Au6Al (R-3); r2SCAN; volume: 17.4 Å^3/atom